DFT results

| formula | space group | case | theory | remark | weakest principal silicon-29 hyperfine coupling [MHz] | intermediate-magnitude principal value of the ²⁹Si hyperfine tensor [MHz] | ²⁹Si A-tensor eigenvalue of greatest magnitude [MHz] |
|---|---|---|---|---|---|---|---|
| diamond cubic silicon | - | Se_Si-Sn_Si pair, charge +1, spin 1/2, about C3v symmetry, nucleus: Si with 4 Si at 2.35 to 2.36 Å, 8.15 Å from the atom with the most spin, mean of 3 alike | HSE06 | probably depends on the cell's size; the isotropic part lacks core polarization | -8.95 | -8.98 | -9.57 |
| 4H-silicon carbide | P63mc, no. 186 | complex formed by a scandium-for-silicon substitution and a vanadium-for-silicon substitution, 4H polytype, charge -1, spin 1/2, on the quasi-cubic site of Si and the quasi-cubic site of Si, about C1 symmetry, nucleus: Si with 4 C at 1.87 to 1.90 Å, 3.05 Å from the atom with the most spin, mean of 2 alike | HSE06 | the isotropic part lacks core polarization | -27.1 | -27.5 | -32.0 |
| zircon-type hafnium silicate | - | Cu_Hf, charge -1, spin 1, about C2v symmetry, nucleus: Si with 4 O at 1.63 Å, 3.39 Å from the atom with the most spin, mean of 2 alike | HSE06 | the isotropic part lacks core polarization | -0.81 | -1.05 | -3.50 |
| zinc-blende SiGe | - | Ni_Si, an ordered alloy, charge -2, spin 1, about C3v symmetry, nucleus: Si with 4 Ge at 2.37 to 2.41 Å, 3.84 Å from the atom with the most spin, mean of 3 alike | HSE06 | the isotropic part lacks core polarization | -7.18 | -7.29 | -11.0 |